Simulation summary

formula; space group; system; method; remark; computed band gap [eV]
Cs2(NH2)I; Pnna; -; HSE06; -; 3.41
γ-Ca2SiO4; Pnma; -; r2SCAN; -; 4.81
Mg2RuCl6; C2/m; -; r2SCAN+rVV10; -; 1.73
TmZrGe4; Amm2; -; r2SCAN; 4f levels left out; 0.00
La2ZrTe4Se; Pnma; start: r²SCAN; GW (G₀W₀@r2SCAN); -; 1.40
NaBi3O3SICl; P21/m; -; HSE06; -; 1.59
NaMg2GaTe4; I-42m; -; r2SCAN+rVV10; -; 2.23
K4(PO4)(OH); P213; -; HSE06; -; 5.08
CsSe3S3; P1; -; HSE06; -; 2.07
Cs3Li2CuTe3; P-1; -; HSE06; -; 2.57
GdBO3; Pnma; -; HSE06; -; 6.51
KRhP2O7; P21/c; -; HSE06; -; 3.74